DFT results

Within r²SCAN, interstitial N at the 30° Shockley partial in Ge in Fd-3m (Burgers vector 1/6⟨112⟩, line along ⟨110⟩, glide plane (111), core structure: glide set, with its core atoms paired along the line, one defect per 16.1 Å of line) (remark: this method missed its lab check in Si) is found to have a binding energy to the dislocation (positive if they attract, Fermi level 0.09 eV above the valence band) of 1.56 eV and a binding energy to the dislocation (positive if they attract, Fermi level 0.23 eV above the valence band) of 1.59 eV. Within HSE06 on r²SCAN geometries, N on C's site at the threading edge (a-type) dislocation in SiC in P63mc (4H polytype, Burgers vector 1/3⟨11-20⟩, line along [0001], glide plane (1-100), lowest core structure found, one defect per 10.1 Å of line) (remark: the same calculation in r2SCAN missed its lab check in Si; may not be converged with the cell's size; a better reconstructed core would probably bind less) is found to have a binding energy to the dislocation (positive if they attract, Fermi level at mid-gap, charge -1 at the core and +1 in the bulk) of 2.05 eV and a binding energy to the dislocation (positive if they attract, charge +1) of 1.61 eV. Aluminum replacing molybdenum at the pure edge (1/2)⟨111⟩ dislocation in molybdenum in No. 229 (1/2⟨111⟩(110) slip system, dislocation line along ⟨112⟩, one defect every 7.7 Å along the dislocation) was studied in r²SCAN on PBEsol geometries (remark: this method missed its lab check in other metals), where its binding energy to the dislocation (positive if they attract) equals 0.51 eV. Sc_Ti at the prismatic ⟨a⟩ edge dislocation in titanium in No. 194 (slip vector 1/3⟨11-20⟩, slip plane (1-100), dislocation line parallel to [0001], linear defect density 1 per 9.2 Å) was studied in RPBE on PBEsol geometries (remark: the same calculation in r2SCAN missed its lab check in other metals), where its binding energy to the dislocation (positive if they attract) equals 0.38 eV. N on Si's site at the 90° Shockley partial in Si in Fd-3m (Burgers vector 1/6⟨112⟩, line along ⟨110⟩, glide plane (111), core structure: glide set, with the double-period reconstruction, one defect per 15.4 Å of line) was studied in r²SCAN (remark: this method missed its lab check), where its binding energy to the dislocation (positive if they attract, charge 0) equals 1.23 eV, its binding energy to the dislocation (positive if they attract, charge +1) equals 1.21 eV and its binding energy to the dislocation (positive if they attract, charge -1) equals 1.44 eV. Iron replacing iridium at the pure edge (1/2)⟨110⟩ dislocation in iridium in No. 225 (1/2⟨110⟩(111) slip system, dislocation line along ⟨112⟩, one defect every 9.4 Å along the dislocation) was studied in RPBE on PBEsol geometries (remark: the same calculation in r2SCAN missed its lab check in other metals), where its binding energy to the dislocation (positive if they attract) equals 0.38 eV. Si substituting for Ga at an a-type threading edge dislocation (TED) in gallium(III) nitride in No. 186 (Burgers vector 1/3⟨11-20⟩, line along [0001], glide plane (1-100), core structure: 5/7 ring, one defect per 10.4 Å of line) was studied in HSE06 on r²SCAN geometries (remark: the same calculation in r2SCAN missed its lab check in Si), where its binding energy to the dislocation (positive if they attract, Fermi level 1.6 eV above the valence band) equals 0.83 eV and its binding energy to the dislocation (positive if they attract, Fermi level 2.8 eV above the valence band) equals 2.22 eV. Within r²SCAN, Ga on As's site at the Ga core of the 30° Shockley partial in GaAs in F-43m (Burgers vector 1/6⟨112⟩, line along ⟨110⟩, glide plane (111), core structure: glide set, with its core atoms paired along the line, one defect per 16.0 Å of line) (remark: this method missed its lab check in Si) is found to have a binding energy to the dislocation (positive if they attract, Fermi level at mid-gap, charge 0 at the core and -1 in the bulk) of 0.73 eV, a binding energy to the dislocation (positive if they attract, charge 0) of 1.00 eV, a binding energy to the dislocation (positive if they attract, charge -1) of 0.42 eV and a binding energy to the dislocation (positive if they attract, charge -2) of 0.21 eV. Within r²SCAN on PBEsol geometries, 1/2⟨111⟩ screw dislocation with an F interstitial in tungsten in No. 229 (b = 1/2⟨111⟩, line direction ⟨111⟩, defect spacing of 8.2 Å along the line) (remark: this method missed its lab check) is found to have a binding energy to the dislocation (positive if they attract) of 1.52 eV.